Mo2NbW [F-43m] by HSE06 → lowest optical phonon at the zone centre (negative if imaginary) 193.4 cm⁻¹
KAgSe [P4/nmm], +1.8% shear strain between [001] and [110] by PET-OMAD-S (machine-learned potential) → lowest optical phonon at the zone centre (negative if imaginary) 46.30 cm⁻¹